Crystal	Space group	Case	Method	Remark	Highest-frequency Γ mode without LO–TO splitting [cm⁻¹]
Ga6AlAs7	R3m	-	r²SCAN	without LO-TO splitting	379
LuHfSbO6	P312	-	r²SCAN	without LO-TO splitting	677
CdPtSn2O6	Cmmm	at 1.5 GPa	GGA-PBEsol	without LO-TO splitting	713
In3GaAsSb3	Pm	-	SOGGA	without LO-TO splitting	213
ordered InP0.5As0.5	P3m1	using the In2PSb cell parameters	MACE-MPA-0 (machine-learned potential)	without LO-TO splitting	290
NaRhSSe	R3m	-	GGA-PBEsol	without LO-TO splitting	297
Hf3Ni2Cu	P4/mmm	-	HSE	without LO-TO splitting	158
B19 MoRh	-	-	HISS	without LO-TO splitting	231
Y2SeO5	Aem2	using the Bi2SeO5 cell parameters	SevenNet-l3i5+D3(BJ) (machine-learned potential)	without LO-TO splitting	796
D019 Fe3Sn	P63/mmc	+3.6% shear strain between [11-20] and [0001]	r²SCAN	without LO-TO splitting	269
K3Ag3Bi2	R-3m	-	MACE-MPA-0 (machine-learned potential)	without LO-TO splitting	169
TiRh2Al3	P4/mmm	+1.5% biaxial strain in the (001) plane, other dimensions held	HSE	without LO-TO splitting	393
YZrIr2Al	I-4m2	uniaxial [001] strain of -2.4%	PET-OMat-S (machine-learned potential)	without LO-TO splitting	324
Al4NAs2P	R3m	-	HSE12s	without LO-TO splitting	724
HfAgSn2	P4/mmm	-	PET-OMAD-S (machine-learned potential)	without LO-TO splitting	165
dehydroxylated pyrophyllite (Al2Si4O11)	P-1	+2.25% biaxial strain in the (001) plane, other dimensions held	SevenNet-0+D3(BJ) (machine-learned potential)	without LO-TO splitting	1049
TaNiGa	F-43m	-1% equibiaxial strain in (001)	HSE	without LO-TO splitting	281
CsRbMg3SiAs4	P2	shear strain of +1.5% between the [010] and [100] directions	r²SCAN	without LO-TO splitting	379
Cr2Co	Fd-3m	-1.5% (111) biaxial strain, out-of-plane dimension fixed	PET-MAD-S 1.6 (machine-learned potential)	without LO-TO splitting	445
LaGa6AlN8	P-42m	-	r²SCAN	without LO-TO splitting	735
Ga3Al2PAs4	R3m	-2.4% uniaxial strain along [11-20]	HSE	without LO-TO splitting	393
AsSbOS2	P4/nmm	-	HSE06+D3(BJ)	without LO-TO splitting	524
bromosilane	Cmc21	external pressure of 1 GPa	HSE06+D3	without LO-TO splitting	2312
Ba2PdAuP2	P-6m2	-	HSE	without LO-TO splitting	240